Computed values

## InPbS3 (space group No. 162)
LDA results
density of states within about 0.2 eV of the Fermi level: 0.050 states/eV per atom

## ZrTiC (space group P-62m)
SCAN+rVV10 results
density of states within about 0.2 eV of the Fermi level: 0.579 states/eV per atom